HSE12s run on ZrTiB4 (P6/mmm), (11-20) surface, 7.7 Å film finished: calculated bandgap energy = 0.0 eV
DFT (r2SCAN) run on AgGaOS (P21/c) finished: calculated bandgap energy = 1.1 eV
rev-vdW-DF2 run on SrMgPtGa2 (Imm2), (100) slab, film 4.4 angstroms in thickness finished: calculated bandgap energy = 0.0 eV
evGW0@r2SCAN run on BaAu2SnSe3S (P1) finished: calculated bandgap energy = 2.1 eV